Computed values

tetragonal BiSO [I4/mmm, no. 139] by BEEF-vdW -> ΔHf -0.87 eV/atom
rhombohedral RuAuF₆ [R3̄, no. 148] by DFT-r2SCAN (remark: not the ground state) -> ΔHf -1.60 eV/atom
monoclinic RbHBrI [Pm, no. 6] by DFT-PBEsol -> ΔHf -1.01 eV/atom
cubic cobalt(II) sulfide (CoS) [F4̄3m, no. 216] by DFT-r2SCAN -> ΔHf -0.31 eV/atom [measured: CoS (P63/mmc): formation enthalpy = -19.3 kcal/mol, or -0.418 eV/atom (298 K)]